- ordered In₀.₅Al₀.₅Se (I4/mcm): HSE06 cell volume per atom 26.1 Å³/atom
- matlockite-type BaClF (P4/nmm): HSE06 calculated energy band gap 6.80 eV
- V₈Ru (I4/mmm): r2SCAN formation energy per atom -0.17 eV per atom
- ZnMoO4 (P2/c): r²SCAN+U formation energy per atom -1.90 eV per atom [measured: ZnMoO4 (P-1): formation enthalpy = -1139.7 kJ/mol]
- GePN3 (P21): r2SCAN calculated Kane parameter Ep for the transition across the lowest direct bandgap 0.35 eV
- Gd₄O₄Se₃ (Amm2): r2SCAN formation energy per atom -3.04 eV per atom
- B2 ZrCo (Pm-3m), (221) surface: r2SCAN surface formation energy 2.21 J/m²
- FeV₂O₆ (C2/m): r²SCAN+U calculated minimum direct energy gap 1.43 eV
- BaB2Se6 (Cmce): HSE06 calculated energy band gap 2.71 eV
- Ba2N (R-3m): r2SCAN r2SCAN superconducting coherence length in the clean limit 1306 nm, clean-limit London penetration depth (r2SCAN) 110 nm, λ⟨ω²⟩ (r2SCAN) 190 meV², electron-phonon-coupling-weighted log-average phonon energy 13.0 meV
- PrCoGe₃ (I4mm), (110) slab, spin-restricted: r2SCAN work function 4.03 eV
- KNd3Te4 (R-3m): r²SCAN+rVV10 (remark: 4f moments left out) magnetization M 0.00 μB/atom
- ThTe₂I₂ (C2/m): r²SCAN with independent particles and HSE06's gap, where absorption reaches 1 per μm (remark: by direct transitions alone, 0.60 eV above the indirect gap) threshold energy hν for an absorption coefficient of 1 per micron 1.84 eV
- Pb₂YSbO₆ (C2/c): r²SCAN+rVV10 magnetization M 0.00 μB/atom
- CuGa2AsTe2 (I-4m2): HSE06 calculated minimum direct energy gap 0.87 eV
- La₂Cu₇Ga₃ (P2/m): r2SCAN electrical resistivity due to phonon scattering at 300 K in the direction of highest conductivity, calculated with r²SCAN 20.26 micro-ohm cm